Relaxed structures from a DFT study of these cases:
- a 2-atom Mn cluster on β-Si3N4(10-10) with 4.5 NH2 and 4.5 NH per nm²
- a single Mn adatom on β-Si3N4(10-10) with 4.5 NH2 and 4.5 NH per nm²
- a 3-atom Mn cluster on β-Si3N4(10-10) with 4.5 NH2 and 4.5 NH per nm²
- a 4-atom Mn cluster on β-Si3N4(10-10) with 4.5 NH2 and 4.5 NH per nm²
- a 5-atom Mn cluster on β-Si3N4(10-10) with 4.5 NH2 and 4.5 NH per nm²
- a 6-atom Mn cluster on β-Si3N4(10-10) with 4.5 NH2 and 4.5 NH per nm²

They can include metastable forms and reference structures, such as a clean host or a free molecule. Learned potentials proposed many of the starting structures, and made any amorphous part.

A slab (H30Mn3N54Si36, net moment 13 μB), relaxed in r2SCAN+rVV10 with the first 48 atoms held:
123
Lattice="11.5584 0 0 -1.5723 11.451 0 0 0 27.6" pbc="T T F"
H 10.956 0.417 2
H 8.768 2.326 2
H 6.58 4.234 2
H 4.391 6.142 2
H 2.203 8.051 2
H 0.014 9.96 2
H 4.838 0.961 3.159
H 2.649 2.87 3.159
H 0.461 4.778 3.159
H 9.831 6.686 3.159
H 7.642 8.595 3.159
H 5.454 10.504 3.159
Si 10.872 0.317 3.477
Si 8.683 2.225 3.477
Si 6.495 4.134 3.477
Si 4.306 6.042 3.477
Si 2.118 7.951 3.477
Si -0.071 9.859 3.477
N 5.232 0.477 3.956
N 9.247 0.663 3.975
N 3.044 2.386 3.956
N 7.058 2.571 3.975
N 0.855 4.294 3.956
N 4.87 4.48 3.975
N 10.225 6.203 3.956
N 2.681 6.388 3.975
N 8.037 8.111 3.956
N 0.493 8.297 3.975
N 5.848 10.02 3.956
N 9.863 10.205 3.975
N 0.355 1.511 4.179
N 9.725 3.42 4.179
N 7.536 5.328 4.179
N 5.348 7.237 4.179
N 3.159 9.145 4.179
N 0.971 11.054 4.179
Si 1.998 1.186 4.629
Si -0.19 3.095 4.629
Si 9.18 5.004 4.629
Si 6.991 6.912 4.629
Si 4.803 8.82 4.629
Si 2.614 10.729 4.629
Si 6.138 1.516 4.997
Si 3.95 3.425 4.997
Si 1.761 5.333 4.997
Si -0.427 7.242 4.997
Si 8.943 9.15 4.997
Si 6.754 11.059 4.997
N 7.253 0.599 5.946
N 0.687 6.32 5.948
N 10.064 8.235 5.936
N 7.87 10.143 5.94
N 5.068 2.517 5.958
N 2.886 4.419 5.958
N 9.292 5.085 6.349
N 7.096 6.997 6.35
N 2.106 1.272 6.363
N -0.076 3.182 6.362
N 4.909 8.915 6.352
N 2.725 10.822 6.362
Si 3.237 0.368 7.319
Si 1.052 2.275 7.32
Si 10.424 4.186 7.311
Si 8.243 6.096 7.293
Si 6.046 8.011 7.296
Si 3.856 9.914 7.312
Si 7.384 0.73 7.67
Si 5.201 2.653 7.689
Si 3.016 4.558 7.69
Si 0.812 6.461 7.674
Si 10.189 8.36 7.656
Si 7.994 10.271 7.66
N 6.843 2.308 8.147
N 2.454 6.138 8.147
N 0.27 8.047 8.145
N 9.638 9.945 8.124
N 9.026 0.4 8.152
N 4.663 4.238 8.216
N 4.157 1.438 8.29
N 1.978 3.342 8.285
N -0.222 5.253 8.28
N 9.152 7.161 8.251
N 6.943 9.083 8.271
N 4.767 10.981 8.3
N 0.154 1.251 8.421
N 9.529 3.164 8.399
N 7.351 5.065 8.366
N 5.139 6.993 8.368
N 2.966 8.893 8.401
N 0.768 10.792 8.411
Si 7.884 3.495 8.846
Si 5.739 5.451 8.849
Si 3.508 7.309 8.842
Si -0.874 11.115 8.846
Si 10.064 1.587 8.858
Si 1.327 9.208 8.865
H 4.312 1.136 9.241
H 5.051 10.579 9.184
H 2.006 3.143 9.274
H -0.375 5.213 9.281
H 9.095 7.073 9.279
H 7.06 8.848 9.267
N 7.611 3.376 10.549
N 9.94 1.37 10.571
N 5.87 5.585 10.613
N 3.44 7.018 10.551
N 1.179 9.048 10.566
N -1.107 10.823 10.591
H 9.218 0.759 10.927
H 7.553 2.444 10.931
H 2.511 6.862 10.92
H 0.005 0.184 11.008
H 6.212 4.698 10.991
H 4.952 5.823 10.998
H 0.51 8.402 10.982
H -0.218 10.614 11.045
H 8.208 3.954 11.14
H 3.908 7.705 11.134
Mn 9.133 9.108 11.072
H 10.053 2.174 11.172
Mn 7.356 7.072 11.177
H 1.956 9.229 11.18
Mn 9.898 6.622 11.831

A slab (H30Mn3N54Si36, net moment 3 μB), relaxed in r2SCAN+rVV10 with the first 48 atoms held:
123
Lattice="11.5584 0 0 -1.5723 11.451 0 0 0 27.6" pbc="T T F"
H 10.956 0.417 2
H 8.768 2.326 2
H 6.58 4.234 2
H 4.391 6.142 2
H 2.203 8.051 2
H 0.014 9.96 2
H 4.838 0.961 3.159
H 2.649 2.87 3.159
H 0.461 4.778 3.159
H 9.831 6.686 3.159
H 7.642 8.595 3.159
H 5.454 10.504 3.159
Si 10.872 0.317 3.477
Si 8.683 2.225 3.477
Si 6.495 4.134 3.477
Si 4.306 6.042 3.477
Si 2.118 7.951 3.477
Si -0.071 9.859 3.477
N 5.232 0.477 3.956
N 9.247 0.663 3.975
N 3.044 2.386 3.956
N 7.058 2.571 3.975
N 0.855 4.294 3.956
N 4.87 4.48 3.975
N 10.225 6.203 3.956
N 2.681 6.388 3.975
N 8.037 8.111 3.956
N 0.493 8.297 3.975
N 5.848 10.02 3.956
N 9.863 10.205 3.975
N 0.355 1.511 4.179
N 9.725 3.42 4.179
N 7.536 5.328 4.179
N 5.348 7.237 4.179
N 3.159 9.145 4.179
N 0.971 11.054 4.179
Si 1.998 1.186 4.629
Si -0.19 3.095 4.629
Si 9.18 5.004 4.629
Si 6.991 6.912 4.629
Si 4.803 8.82 4.629
Si 2.614 10.729 4.629
Si 6.138 1.516 4.997
Si 3.95 3.425 4.997
Si 1.761 5.333 4.997
Si -0.427 7.242 4.997
Si 8.943 9.15 4.997
Si 6.754 11.059 4.997
N 5.061 2.504 5.94
N 2.879 4.413 5.939
N 0.687 6.32 5.945
N 10.063 8.226 5.945
N 7.254 0.591 5.953
N 7.872 10.142 5.953
N 2.131 1.317 6.364
N -0.082 3.201 6.364
N 9.278 5.102 6.356
N 7.089 7.001 6.357
N 4.908 8.909 6.352
N 2.726 10.821 6.351
Si 3.233 0.358 7.297
Si 1.038 2.268 7.309
Si 10.389 4.174 7.31
Si 8.206 6.077 7.314
Si 6.024 7.986 7.312
Si 3.846 9.895 7.304
Si 7.369 0.725 7.685
Si 5.194 2.647 7.66
Si 3.013 4.566 7.657
Si 0.805 6.454 7.668
Si 10.171 8.356 7.67
Si 7.983 10.273 7.685
N 6.813 2.305 8.127
N 4.639 4.225 8.117
N 2.44 6.124 8.126
N 9.626 9.929 8.142
N 9.002 0.396 8.196
N 0.246 8.016 8.175
N 0.128 1.229 8.35
N 4.116 1.45 8.31
N 1.939 3.356 8.35
N -0.212 5.214 8.305
N 9.15 7.129 8.293
N 6.95 9.05 8.29
N 0.74 10.748 8.305
N 4.737 10.976 8.288
N 9.494 3.153 8.378
N 7.324 5.056 8.398
N 5.133 6.963 8.387
N 2.945 8.857 8.357
Si 1.328 9.209 8.824
Si -0.869 11.121 8.822
Si 10.068 1.587 8.877
Si 7.859 3.466 8.869
H 1.228 3.89 8.864
Si 5.691 5.387 8.888
Si 3.502 7.288 8.865
H 4.468 0.987 9.167
H -0.668 5.464 9.173
H 8.759 7.302 9.21
H 6.661 9.124 9.255
H 4.611 10.906 9.292
Mn 2.979 2.412 10.087
N 7.749 3.095 10.536
N 10.147 1.409 10.589
N 5.557 5.22 10.576
N 3.371 7.145 10.574
N 1.318 9.193 10.574
N -0.943 10.9 10.567
H -1.249 9.96 10.812
H 11.445 0.069 10.918
H 6.825 2.869 10.9
H 4.922 4.49 10.936
H 2.688 6.467 10.895
H 2.179 8.755 10.918
H 10.847 2 11.032
H 4.25 6.858 10.998
H 0.558 8.682 11.01
H 9.258 1.551 11.053
H 6.393 5.257 11.138
H 8.27 3.631 11.216
Mn 1.03 11.36 11.41
Mn 3.787 1.953 12.367

A slab (H30Mn3N54Si36, net moment 5 μB), relaxed in PBEsol with the first 48 atoms held:
123
Lattice="11.5584 0 0 -1.5723 11.451 0 0 0 27.6" pbc="T T F"
H 10.956 0.417 2
H 8.768 2.326 2
H 6.58 4.234 2
H 4.391 6.142 2
H 2.203 8.051 2
H 0.014 9.96 2
H 4.838 0.961 3.159
H 2.649 2.87 3.159
H 0.461 4.778 3.159
H 9.831 6.686 3.159
H 7.642 8.595 3.159
H 5.454 10.504 3.159
Si 10.872 0.317 3.477
Si 8.683 2.225 3.477
Si 6.495 4.134 3.477
Si 4.306 6.042 3.477
Si 2.118 7.951 3.477
Si -0.071 9.859 3.477
N 5.232 0.477 3.956
N 9.247 0.663 3.975
N 3.044 2.386 3.956
N 7.058 2.571 3.975
N 0.855 4.294 3.956
N 4.87 4.48 3.975
N 10.225 6.203 3.956
N 2.681 6.388 3.975
N 8.037 8.111 3.956
N 0.493 8.297 3.975
N 5.848 10.02 3.956
N 9.863 10.205 3.975
N 0.355 1.511 4.179
N 9.725 3.42 4.179
N 7.536 5.328 4.179
N 5.348 7.237 4.179
N 3.159 9.145 4.179
N 0.971 11.054 4.179
Si 1.998 1.186 4.629
Si -0.19 3.095 4.629
Si 9.18 5.004 4.629
Si 6.991 6.912 4.629
Si 4.803 8.82 4.629
Si 2.614 10.729 4.629
Si 6.138 1.516 4.997
Si 3.95 3.425 4.997
Si 1.761 5.333 4.997
Si -0.427 7.242 4.997
Si 8.943 9.15 4.997
Si 6.754 11.059 4.997
N 10.063 8.234 5.938
N 7.869 10.143 5.949
N 7.259 0.606 5.953
N 5.073 2.525 5.964
N 2.89 4.425 5.965
N 0.69 6.32 5.953
N 2.111 1.27 6.372
N -0.068 3.184 6.369
N 9.298 5.084 6.353
N 7.107 7.005 6.354
N 4.913 8.923 6.357
N 2.726 10.823 6.37
Si 3.245 0.374 7.339
Si 1.064 2.282 7.336
Si 10.437 4.195 7.323
Si 8.258 6.107 7.301
Si 6.056 8.02 7.301
Si 3.861 9.922 7.326
Si 7.39 0.738 7.683
Si 5.207 2.663 7.703
Si 3.029 4.569 7.703
Si 0.824 6.469 7.683
Si 10.202 8.371 7.659
Si 8.003 10.279 7.674
N 0.285 8.061 8.132
N 9.653 9.959 8.117
N 9.035 0.41 8.169
N 6.851 2.317 8.17
N 4.677 4.252 8.234
N 2.466 6.151 8.167
N 4.172 1.44 8.322
N 1.998 3.345 8.303
N -0.213 5.262 8.303
N 9.163 7.173 8.271
N 6.94 9.095 8.3
N 4.77 10.99 8.334
N 9.543 3.176 8.426
N 7.367 5.075 8.38
N 5.149 7.003 8.373
N 2.974 8.908 8.433
N 0.17 1.261 8.453
N 0.785 10.803 8.458
Si 10.076 1.596 8.884
Si 7.894 3.506 8.873
Si 5.758 5.469 8.874
Si 3.523 7.321 8.872
Si 1.329 9.205 8.898
Si -0.866 11.116 8.884
H 5.169 10.497 9.136
H 4.484 1.017 9.196
H 2.084 3.093 9.286
H -0.415 5.259 9.305
H 9.172 7.052 9.311
H 7.09 8.79 9.284
N 9.945 1.371 10.607
N 7.619 3.42 10.587
N 5.897 5.632 10.64
N 3.496 7.047 10.595
N 1.147 8.908 10.579
N -1.154 10.797 10.616
H 9.215 0.745 10.946
H 11.459 0.159 11.007
H 7.6 2.485 10.991
H 6.232 4.726 11.021
H 4.961 5.898 11.01
H 2.537 7.045 10.956
H 0.296 8.451 10.954
Mn 9.081 9.014 10.981
H 4.013 7.763 11.117
H -0.276 10.623 11.119
H 10.031 2.189 11.209
H 8.219 4.037 11.157
Mn 7.443 7.022 11.164
H 1.747 9.304 11.299
Mn 9.675 6.812 11.864

A slab (H30Mn3N54Si36, net moment 13 μB), relaxed in rev-vdW-DF2 with the first 48 atoms held:
123
Lattice="11.5584 0 0 -1.5723 11.451 0 0 0 27.6" pbc="T T F"
H 10.956 0.417 2
H 8.768 2.326 2
H 6.58 4.234 2
H 4.391 6.142 2
H 2.203 8.051 2
H 0.014 9.96 2
H 4.838 0.961 3.159
H 2.649 2.87 3.159
H 0.461 4.778 3.159
H 9.831 6.686 3.159
H 7.642 8.595 3.159
H 5.454 10.504 3.159
Si 10.872 0.317 3.477
Si 8.683 2.225 3.477
Si 6.495 4.134 3.477
Si 4.306 6.042 3.477
Si 2.118 7.951 3.477
Si -0.071 9.859 3.477
N 5.232 0.477 3.956
N 9.247 0.663 3.975
N 3.044 2.386 3.956
N 7.058 2.571 3.975
N 0.855 4.294 3.956
N 4.87 4.48 3.975
N 10.225 6.203 3.956
N 2.681 6.388 3.975
N 8.037 8.111 3.956
N 0.493 8.297 3.975
N 5.848 10.02 3.956
N 9.863 10.205 3.975
N 0.355 1.511 4.179
N 9.725 3.42 4.179
N 7.536 5.328 4.179
N 5.348 7.237 4.179
N 3.159 9.145 4.179
N 0.971 11.054 4.179
Si 1.998 1.186 4.629
Si -0.19 3.095 4.629
Si 9.18 5.004 4.629
Si 6.991 6.912 4.629
Si 4.803 8.82 4.629
Si 2.614 10.729 4.629
Si 6.138 1.516 4.997
Si 3.95 3.425 4.997
Si 1.761 5.333 4.997
Si -0.427 7.242 4.997
Si 8.943 9.15 4.997
Si 6.754 11.059 4.997
N 10.064 8.234 5.947
N 7.256 0.601 5.957
N 5.069 2.518 5.968
N 2.888 4.421 5.968
N 0.689 6.322 5.958
N 7.871 10.144 5.951
N 2.105 1.271 6.373
N -0.076 3.183 6.372
N 9.295 5.089 6.359
N 7.096 6.999 6.36
N 4.909 8.917 6.362
N 2.724 10.823 6.373
Si 3.244 0.377 7.341
Si 1.06 2.284 7.342
Si 10.434 4.198 7.332
Si 8.253 6.109 7.313
Si 6.056 8.024 7.316
Si 3.864 9.924 7.332
Si 7.398 0.745 7.688
Si 5.213 2.668 7.707
Si 3.03 4.573 7.707
Si 0.826 6.476 7.691
Si 10.203 8.379 7.673
Si 8.007 10.286 7.678
N 9.659 9.97 8.13
N 9.045 0.421 8.172
N 6.86 2.328 8.164
N 4.68 4.258 8.237
N 2.471 6.158 8.164
N 0.288 8.067 8.164
N 4.167 1.452 8.316
N 1.989 3.355 8.311
N -0.211 5.266 8.309
N 9.161 7.179 8.283
N 6.955 9.095 8.302
N 4.778 10.994 8.328
N 9.548 3.187 8.449
N 7.371 5.087 8.415
N 5.155 7.015 8.414
N 0.173 1.273 8.474
N 2.985 8.916 8.456
N 0.788 10.814 8.469
Si 10.078 1.604 8.907
Si 7.897 3.509 8.891
Si 5.754 5.469 8.9
Si 3.521 7.323 8.89
Si 1.34 9.223 8.915
Si -0.863 11.128 8.897
H 5.052 10.594 9.225
H 4.305 1.159 9.282
H 1.995 3.169 9.312
H -0.372 5.23 9.319
H 9.046 7.125 9.314
H 7.062 8.859 9.309
N 9.943 1.372 10.628
N 7.606 3.372 10.602
N 3.436 7.007 10.605
N 1.167 9.036 10.622
N -1.129 10.806 10.643
N 5.877 5.6 10.673
H 9.214 0.75 10.977
H 7.536 2.425 10.969
H 4.946 5.843 11.049
H 2.494 6.833 10.958
H 0.504 8.36 11.018
H 11.524 0.171 11.059
H 6.212 4.7 11.054
Mn 9.097 9.098 11.128
H -0.237 10.602 11.112
H 10.056 2.179 11.239
H 8.22 3.933 11.205
Mn 7.345 7.101 11.232
H 3.888 7.702 11.206
H 1.938 9.227 11.256
Mn 9.881 6.605 11.726

A slab (H30Mn3N54Si36, net moment 3 μB), relaxed in PBEsol with the first 48 atoms held:
123
Lattice="11.5584 0 0 -1.5723 11.451 0 0 0 27.6" pbc="T T F"
H 10.956 0.417 2
H 8.768 2.326 2
H 6.58 4.234 2
H 4.391 6.142 2
H 2.203 8.051 2
H 0.014 9.96 2
H 4.838 0.961 3.159
H 2.649 2.87 3.159
H 0.461 4.778 3.159
H 9.831 6.686 3.159
H 7.642 8.595 3.159
H 5.454 10.504 3.159
Si 10.872 0.317 3.477
Si 8.683 2.225 3.477
Si 6.495 4.134 3.477
Si 4.306 6.042 3.477
Si 2.118 7.951 3.477
Si -0.071 9.859 3.477
N 5.232 0.477 3.956
N 9.247 0.663 3.975
N 3.044 2.386 3.956
N 7.058 2.571 3.975
N 0.855 4.294 3.956
N 4.87 4.48 3.975
N 10.225 6.203 3.956
N 2.681 6.388 3.975
N 8.037 8.111 3.956
N 0.493 8.297 3.975
N 5.848 10.02 3.956
N 9.863 10.205 3.975
N 0.355 1.511 4.179
N 9.725 3.42 4.179
N 7.536 5.328 4.179
N 5.348 7.237 4.179
N 3.159 9.145 4.179
N 0.971 11.054 4.179
Si 1.998 1.186 4.629
Si -0.19 3.095 4.629
Si 9.18 5.004 4.629
Si 6.991 6.912 4.629
Si 4.803 8.82 4.629
Si 2.614 10.729 4.629
Si 6.138 1.516 4.997
Si 3.95 3.425 4.997
Si 1.761 5.333 4.997
Si -0.427 7.242 4.997
Si 8.943 9.15 4.997
Si 6.754 11.059 4.997
N 5.063 2.502 5.947
N 2.877 4.412 5.945
N 7.257 0.593 5.962
N 0.69 6.324 5.95
N 10.068 8.232 5.954
N 7.877 10.145 5.962
N 2.132 1.323 6.364
N -0.074 3.216 6.368
N 9.281 5.113 6.364
N 7.088 7.005 6.366
N 4.912 8.915 6.358
N 2.729 10.829 6.352
Si 3.239 0.371 7.302
Si 1.048 2.281 7.319
Si 10.396 4.184 7.319
Si 8.211 6.087 7.33
Si 6.028 7.995 7.328
Si 3.851 9.907 7.311
Si 7.369 0.729 7.7
Si 5.195 2.647 7.676
Si 3.017 4.568 7.668
Si 0.813 6.457 7.677
Si 10.176 8.363 7.686
Si 7.99 10.279 7.7
N 4.651 4.237 8.105
N 2.45 6.132 8.131
N 9.002 0.399 8.219
N 6.819 2.311 8.151
N 0.25 8.015 8.199
N 9.633 9.937 8.173
N 0.118 1.238 8.339
N 4.111 1.458 8.325
N -0.207 5.217 8.338
N 9.155 7.132 8.332
N 6.963 9.047 8.322
N 0.744 10.747 8.301
N 4.741 10.976 8.315
N 9.494 3.166 8.392
N 1.935 3.37 8.38
N 7.328 5.072 8.434
N 5.141 6.979 8.428
N 2.95 8.865 8.364
H 1.194 3.937 8.85
Si 1.335 9.215 8.834
Si -0.855 11.147 8.836
Si 10.07 1.598 8.888
Si 7.861 3.477 8.898
Si 5.684 5.39 8.906
Si 3.502 7.301 8.89
H -0.754 5.556 9.135
H 8.636 7.428 9.161
H 6.561 9.222 9.243
H 4.365 1.019 9.271
H 4.492 11.003 9.309
Mn 2.997 2.368 9.986
N 10.175 1.441 10.613
N 7.755 3.104 10.576
N 5.449 5.175 10.59
N 3.361 7.176 10.611
N 1.359 9.245 10.594
N -0.902 10.975 10.59
H 11.464 0.158 10.924
H 6.82 2.832 10.914
H 4.878 4.336 10.857
H 2.558 6.611 10.907
H 2.237 8.794 10.928
H -1.187 10.029 10.883
H 10.879 2.075 11.014
H 4.189 6.659 10.966
H 9.271 1.644 11.06
H 0.591 8.763 11.071
H 6.236 5.288 11.227
Mn 1.095 11.419 11.17
H 8.205 3.721 11.254
Mn 3.829 1.867 12.005

A slab (H30Mn3N54Si36, net moment 3 μB), relaxed in rev-vdW-DF2 with the first 48 atoms held:
123
Lattice="11.5584 0 0 -1.5723 11.451 0 0 0 27.6" pbc="T T F"
H 10.956 0.417 2
H 8.768 2.326 2
H 6.58 4.234 2
H 4.391 6.142 2
H 2.203 8.051 2
H 0.014 9.96 2
H 4.838 0.961 3.159
H 2.649 2.87 3.159
H 0.461 4.778 3.159
H 9.831 6.686 3.159
H 7.642 8.595 3.159
H 5.454 10.504 3.159
Si 10.872 0.317 3.477
Si 8.683 2.225 3.477
Si 6.495 4.134 3.477
Si 4.306 6.042 3.477
Si 2.118 7.951 3.477
Si -0.071 9.859 3.477
N 5.232 0.477 3.956
N 9.247 0.663 3.975
N 3.044 2.386 3.956
N 7.058 2.571 3.975
N 0.855 4.294 3.956
N 4.87 4.48 3.975
N 10.225 6.203 3.956
N 2.681 6.388 3.975
N 8.037 8.111 3.956
N 0.493 8.297 3.975
N 5.848 10.02 3.956
N 9.863 10.205 3.975
N 0.355 1.511 4.179
N 9.725 3.42 4.179
N 7.536 5.328 4.179
N 5.348 7.237 4.179
N 3.159 9.145 4.179
N 0.971 11.054 4.179
Si 1.998 1.186 4.629
Si -0.19 3.095 4.629
Si 9.18 5.004 4.629
Si 6.991 6.912 4.629
Si 4.803 8.82 4.629
Si 2.614 10.729 4.629
Si 6.138 1.516 4.997
Si 3.95 3.425 4.997
Si 1.761 5.333 4.997
Si -0.427 7.242 4.997
Si 8.943 9.15 4.997
Si 6.754 11.059 4.997
N 5.06 2.502 5.949
N 7.255 0.593 5.963
N 2.876 4.412 5.95
N 0.688 6.323 5.958
N 10.063 8.228 5.959
N 7.872 10.143 5.965
N 2.137 1.324 6.372
N -0.078 3.207 6.373
N 9.275 5.099 6.366
N 7.086 6.993 6.368
N 4.912 8.904 6.362
N 2.736 10.828 6.359
Si 3.242 0.367 7.311
Si 1.047 2.28 7.329
Si 10.395 4.183 7.33
Si 8.211 6.082 7.336
Si 6.031 7.989 7.336
Si 3.857 9.902 7.321
Si 7.381 0.737 7.702
Si 5.206 2.659 7.674
Si 3.023 4.576 7.676
Si 0.817 6.466 7.689
Si 10.182 8.37 7.693
Si 7.995 10.285 7.705
N 6.829 2.323 8.145
N 4.659 4.243 8.117
N 2.457 6.14 8.148
N 9.013 0.411 8.222
N 0.259 8.029 8.213
N 9.64 9.947 8.17
N 4.128 1.457 8.345
N -0.197 5.218 8.335
N 9.161 7.136 8.315
N 6.954 9.063 8.312
N 0.752 10.759 8.328
N 4.738 10.992 8.316
N 0.135 1.248 8.382
N 9.507 3.174 8.428
N 1.958 3.357 8.388
N 2.962 8.871 8.392
N 7.341 5.077 8.461
N 5.153 6.98 8.452
Si 10.078 1.601 8.921
Si 7.868 3.478 8.92
H 1.242 3.892 8.912
Si 5.695 5.391 8.931
Si 3.513 7.303 8.918
Si 1.344 9.225 8.864
Si -0.853 11.142 8.861
H 4.519 0.957 9.174
H -0.643 5.458 9.223
H 8.868 7.217 9.289
H 6.771 9.039 9.314
H 4.695 10.847 9.327
Mn 2.99 2.326 10.059
N 10.152 1.415 10.645
N 7.734 3.077 10.593
N 5.484 5.163 10.617
N 3.377 7.177 10.641
N 1.35 9.246 10.627
N -0.922 10.931 10.616
H 6.797 2.816 10.922
H 4.881 4.368 10.917
H -1.194 9.974 10.886
H 11.441 0.088 10.965
H 2.595 6.601 10.968
H 4.22 6.734 11.032
H 2.231 8.828 10.976
H 9.247 1.571 11.097
H 10.848 2.027 11.089
H 0.594 8.729 11.09
H 6.274 5.281 11.249
H 8.196 3.659 11.292
Mn 1.041 11.413 11.364
Mn 3.693 1.944 12.204

A slab (H30Mn4N54Si36, net moment 18 μB), relaxed in r2SCAN+rVV10 with the first 48 atoms held:
124
Lattice="11.5584 0 0 -1.5723 11.451 0 0 0 27.6" pbc="T T F"
H 10.956 0.417 2
H 8.768 2.326 2
H 6.58 4.234 2
H 4.391 6.142 2
H 2.203 8.051 2
H 0.014 9.96 2
H 4.838 0.961 3.159
H 2.649 2.87 3.159
H 0.461 4.778 3.159
H 9.831 6.686 3.159
H 7.642 8.595 3.159
H 5.454 10.504 3.159
Si 10.872 0.317 3.477
Si 8.683 2.225 3.477
Si 6.495 4.134 3.477
Si 4.306 6.042 3.477
Si 2.118 7.951 3.477
Si -0.071 9.859 3.477
N 5.232 0.477 3.956
N 9.247 0.663 3.975
N 3.044 2.386 3.956
N 7.058 2.571 3.975
N 0.855 4.294 3.956
N 4.87 4.48 3.975
N 10.225 6.203 3.956
N 2.681 6.388 3.975
N 8.037 8.111 3.956
N 0.493 8.297 3.975
N 5.848 10.02 3.956
N 9.863 10.205 3.975
N 0.355 1.511 4.179
N 9.725 3.42 4.179
N 7.536 5.328 4.179
N 5.348 7.237 4.179
N 3.159 9.145 4.179
N 0.971 11.054 4.179
Si 1.998 1.186 4.629
Si -0.19 3.095 4.629
Si 9.18 5.004 4.629
Si 6.991 6.912 4.629
Si 4.803 8.82 4.629
Si 2.614 10.729 4.629
Si 6.138 1.516 4.997
Si 3.95 3.425 4.997
Si 1.761 5.333 4.997
Si -0.427 7.242 4.997
Si 8.943 9.15 4.997
Si 6.754 11.059 4.997
N 7.256 0.601 5.938
N 5.066 2.507 5.947
N 10.059 8.229 5.948
N 7.874 10.144 5.935
N 2.879 4.424 5.957
N 0.698 6.328 5.957
N 7.101 6.99 6.349
N 2.108 1.282 6.362
N -0.084 3.181 6.364
N 9.295 5.095 6.362
N 4.911 8.91 6.35
N 2.716 10.823 6.351
Si 3.239 0.373 7.312
Si 1.05 2.279 7.32
Si 10.424 4.187 7.321
Si 8.236 6.097 7.312
Si 6.055 8.005 7.291
Si 3.856 9.921 7.292
Si 7.382 0.737 7.655
Si 5.198 2.641 7.67
Si 3.015 4.564 7.688
Si 0.831 6.471 7.689
Si 10.186 8.371 7.673
Si 8.003 10.272 7.653
N 9.027 0.408 8.119
N 6.842 2.314 8.146
N 4.658 4.219 8.146
N 0.27 8.052 8.146
N 9.641 9.958 8.137
N 2.48 6.153 8.206
N 4.152 1.44 8.296
N 1.971 3.352 8.287
N -0.208 5.255 8.282
N 9.146 7.167 8.284
N 6.969 9.069 8.251
N 4.758 10.996 8.26
N 0.156 1.252 8.415
N 9.524 3.163 8.418
N 7.342 5.077 8.401
N 5.164 6.976 8.366
N 2.954 8.905 8.369
N 0.776 10.806 8.402
Si 10.072 1.578 8.848
Si 5.697 5.406 8.847
Si 1.323 9.223 8.849
Si 7.875 3.5 8.861
Si 3.553 7.361 8.853
Si -0.863 11.115 8.866
H 4.395 1.069 9.205
H 2.096 3.074 9.249
H -0.224 5.093 9.278
H 8.921 7.19 9.271
H 6.968 8.931 9.27
H 4.792 10.819 9.269
N 9.836 1.295 10.592
N 7.738 3.279 10.568
N 5.428 5.292 10.551
N 3.673 7.488 10.614
N 1.267 8.937 10.556
N -1.025 10.909 10.557
H 7.066 2.621 10.938
H 5.388 4.359 10.934
H 0.335 8.831 10.933
H 9.372 2.103 11.014
H 4.018 6.609 11.005
H 2.76 7.732 11.004
H 9.832 10.302 10.967
Mn 6.903 11.064 11.029
H 10.711 1.083 11.064
H 6.016 5.875 11.143
Mn 5.115 9.026 11.117
H 1.767 9.61 11.129
H 7.86 4.062 11.192
H -0.309 11.172 11.215
Mn 7.438 8.807 12.309
Mn 5.579 10.503 13.281
